Q: What does r2SCAN with HSE06 band edges give for the Si(111)–Zr2Ag interface (remark: this method failed its lab check)?
A: The electron barrier is 0.24 eV and the hole barrier is 0.87 eV.

Task: estimate the r2SCAN+rVV10 with HSE06 band edges result for rhombohedral ScBO3(10-14) contacted by fcc Co(100) (remark: this method failed a lab check: a barrier's change between two metals on one substrate).
Answer: electron barrier 1.95 eV and hole barrier 4.37 eV